DFT results

La3Ni4Ga2 in C2/m was studied in phonons alone in r2SCAN, at 300 K, where its electron λ_mfp (300 K, r2SCAN) equals 2.1 nm.